Computed values

tetragonal In1 Pt2 Y2(100) surface (space group No. 127), d_slab = 11.5 Å / GGA-PBEsol (remark: doubtful) / density of states within about 0.2 eV of the Fermi level 0.573 states/eV per atom